We ran r2SCAN+rVV10 on initially bare InP(110), after adsorbing 16.3 F per nm² (1.47 nm² cell) (remark: a rebuilt layer, which a real surface needn't reach) and found that its N_broken (back bonds, per cell) is 10. When initially bare α-MoO3(010), after replacing 3.1 O per nm² by 2 F each (1.29 nm² cell) is calculated with r2SCAN+rVV10 (remark: the slab may be too thin), the N_broken (back bonds, per cell) is 0.